{"compound": "Ga3P2As", "space_group": "I-4m2", "method": "DFT-PBEsol", "formation energy [eV/atom]": -0.37}